First-principles data

compound, symmetry, system, functional, remark, (+1/0) CTL above the VBM [eV], (0/−1) CTL above the VBM [eV], (−1/−2) CTL above the VBM [eV], (−2/−3) CTL above the VBM [eV]
wurtzite aluminum nitride, P6₃mc, substitutional Ga impurity at the Al site neighboring an Al vacancy defect (Ga_Al–Vac_Al), PBE0, Ga_Al–v_Al can rearrange into a lower defect, 1.42, 2.36, 2.79, 3.24